Computed values

We ran rev-vdW-DF2 with spin-orbit coupling on a 5-layer stack of BN in Ab Bc Ab Ba Cb stacking (stacking listed bottom to top, anions in uppercase) (remark: not checked against measurements) and found that its E_CBM(M) − E_vac (top side) is -1.926 eV, its CBM weight on layer 1 from the bottom is 3 %, its CBM weight on layer 2 from the bottom is 28 %, its CBM weight on layer 3 from the bottom is 37 %, its CBM weight on layer 4 from the bottom is 26 % and its CBM weight on layer 5 from the bottom is 7 %.
We ran rev-vdW-DF2 with spin-orbit coupling on AbA/CaC/AcA/CaC/AbA-stacked 5-layer WSe2 (stacking listed bottom to top, anions in uppercase) (remark: not checked against measurements) and found that its energy of the conduction band bottom at 0.56 of the Γ-to-K line with the top-side vacuum level set to zero is -4.145 eV, its CBM weight on layer 1 from the bottom is 9 %, its CBM weight on layer 2 from the bottom is 30 %, its CBM weight on layer 3 from the bottom is 22 %, its CBM weight on layer 4 from the bottom is 30 % and its CBM weight on layer 5 from the bottom is 9 %.
When a 5-layer stack of MoS2 in AbA CaC BcB AbA BaB stacking (stacking listed bottom to top, anions in uppercase) is calculated with r2SCAN+rVV10 (remark: not checked against measurements), the conduction band edge at K with respect to the vacuum level above the slab is -4.387 eV, the CBM weight on layer 1 from the bottom is 0.00 %, the CBM weight on layer 2 from the bottom is 0.00 %, the CBM weight on layer 3 from the bottom is 0.00 %, the CBM weight on layer 4 from the bottom is 100 % and the CBM weight on layer 5 from the bottom is 0.00 %.
We ran rev-vdW-DF2 with spin-orbit coupling on a 5-layer stack of WS2 in AbA CaC AbA BcB CbC stacking (sites lettered from the bottom, anions in capitals) (remark: not checked against measurements) and found that its energy of the conduction band bottom at 0.53 of the Γ-to-K line with the top-side vacuum level set to zero is -4.464 eV, its CBM weight on layer 1 from the bottom is 15 %, its CBM weight on layer 2 from the bottom is 45 %, its CBM weight on layer 3 from the bottom is 29 %, its CBM weight on layer 4 from the bottom is 10 % and its CBM weight on layer 5 from the bottom is 2 %.